Q: What does r²SCAN+rVV10 give for I4/mcm Mo5Ge3(101) on Pnnm CuSe2(010)?
A: The work of separation (WoS) is 2.79 J m-2, the d_min (film–substrate) is 2.46 angstrom and the contact potential difference is -0.889 eV.

Q: What does r²SCAN+rVV10 give for single-layer phosphorene in contact with Hf(0001) (remark: the sheet didn't stay whole)?
A: The rigid work of separation is 4.89 J m-2, the interface distance d is 1.90 angstrom, the work function Φ of the contact is 4.51 eV and the vacuum level change (sheet-covered minus bare surface) is -0.0604 eV.

Q: What does r²SCAN give for TiTaSi (space group Fddd, #70)?
A: The shear modulus μ is 127 GPa and the E-modulus is 311 GPa.

Task: estimate the r²SCAN with HSE06 band edges result for RhGe on top of ZnS(001) (remark: this method failed a lab check: a barrier's change between two contacts on one III–V crystal; this method failed a lab check: a barrier's change between two nitrides or other such compounds on Si or Ge).
Answer: ΦBn 1.61 eV and ΦBp 1.75 eV

Q: What does r²SCAN give for TiNb2C2 (space group C2/c, #15)?
A: The r²SCAN adhesion energy per unit area on ruthenium (0001) is 3.48 J m-2, the interfacial energy with Ru(0001) (r2SCAN) is 1.66 J m-2 and the wetting ratio with the ruthenium (0001) surface calculated using the r²SCAN meta-GGA is 0.618.

Q: What does r²SCAN+rVV10 give for TbZn(100) on a bcc W(100) substrate?
A: The work of separation (WoS) is 4.33 J m-2, the d_min (film–substrate) is 2.55 angstrom and the contact potential difference is -0.166 eV.

Q: What does HSE06+SOC give for the Hg0.1875Zn0.6875Cd0.125S0.1875Te0.8125/InAs0.5P0.1875Sb0.3125 heterojunction on a (110) CdSe0.75Te0.25 substrate?
A: The VBO (first layer − the second layer) is -0.315 eV, the theoretical band gap Eg of the first layer is 1.14 eV and the theoretical band gap Eg of the second layer is 0.130 eV.

Q: What does r²SCAN+rVV10 with HSE06 band edges give for a PtGe(001) contact to AlGaAs2(001) [zincblende (100)] (remark: this method failed a lab check: a barrier's change between two metals on one substrate)?
A: The ΦBn is 1.03 eV and the ΦBp is 0.719 eV.

Q: What does r²SCAN+rVV10 with HSE06 band edges give for a VRh3(110) contact to CdTe(110) (remark: this method failed a lab check: a barrier's change between two metals on one substrate)?
A: The ΦBn is 0.336 eV and the ΦBp is 0.955 eV.

Task: estimate the r²SCAN+rVV10 with HSE06 band edges result for P21/c La2SiO5(100) on F-43m BN(110).
Answer: VBO (film − the substrate) -0.781 eV and CBO (film − the substrate) -0.331 eV

Q: What does r²SCAN+rVV10 give for Immm Nb3B4(001) on R-3c Cr2O3(01-12)?
A: The d_min (film–substrate) is 2.18 angstrom and the interfacial dipole energy is 0.107 eV.

Q: What does r²SCAN+rVV10 give for TiSi2(111) (Fddd) on a SrMg2As2(0001) substrate, coincidence cell 4?
A: The d_min (film–substrate) is 2.51 angstrom and the interfacial dipole energy is 1.45 eV.